DFT results

compound & symmetry & theory & result \\
\hline
monoclinic GdZrF$_{7}$ & P2$_{1}$ & r2SCAN & bulk modulus 50 GPa \\
CaBe2Ge2-type CeNi$_{2}$As$_{2}$ & - & r2SCAN & crystal density 8.17 g/cm³; formation energy ΔE$_{cp}$ relative to the most competing phases -34 meV atom⁻¹; cohesive energy per atom 4.71 eV/atom; D(E$_{F}$) 0.63 per eV per atom \\